crystal & space group & functional & result \\
\hline
La2Pt4InGe3 & P-4m2 & r²SCAN & abs(C_Q) for In 182 MHz; maximum indium nuclear quadrupole resonance (NQR) frequency 30.3 MHz \\
FeRhCu & P4/nmm & r²SCAN & volume per atom 13 Å3/atom \\
SrGdCuTe3 & Cmcm & r2SCAN+rVV10 & first-neighbor distance r(Cu–Te) 2.63 angstrom; first-neighbor distance r(Gd–Te) 3.06 angstrom; first-neighbor distance r(Sr–Te) 3.33 angstrom \\
C9H14GdN3O10 & P-1 & r2SCAN+rVV10 & Gd atomic magnetic moment μ(Gd) 6.89 μ_B \\